Computed values

Task: estimate the r2SCAN meta-GGA result for Ga substituting for As at the As core of a 90° Shockley partial in gallium(III) arsenide (GaAs) in F-43m (Burgers vector 1/6⟨112⟩, line along ⟨110⟩, glide plane (111), core structure: glide set, with the double-period reconstruction, one defect per 16.0 Å of line) (remark: not checked against measurements; includes the potential of a charged line, which depends on the cell).
Answer: transition level above the bulk valence band (-1/-2, at the core) 0.33 eV

Q: What does r2SCAN meta-GGA give for C interstitial at the Si-core 30° basal Shockley partial dislocation in carborundum (SiC) in P6_3mc (4H polytype, Burgers vector 1/3⟨1-100⟩, line along ⟨11-20⟩, glide plane (0001), core structure: glide set, with its core atoms paired along the line, one defect per 12.3 Å of line) (remark: not checked against measurements)?
A: The transition level above the bulk valence band (-1/-2, in the bulk) is 2.32 eV.

Q: What does r2SCAN meta-GGA give for Ta interstitial at the Lomer dislocation in elemental silicon (Si) in Fd-3m (Burgers vector 1/2⟨110⟩, line along ⟨110⟩, glide plane (001), core structure: 5/7 ring, one defect per 15.4 Å of line) (remark: not checked against measurements; the crystal between the cell's cores is strongly sheared)?
A: The transition level above the bulk valence band (0/-1, at the core) is 0.26 eV, the transition level above the bulk valence band (+2/+1, in the bulk) is 0.13 eV, the transition level above the bulk valence band (+1/0, in the bulk) is 0.27 eV and the transition level above the bulk valence band (0/-1, in the bulk) is 0.65 eV.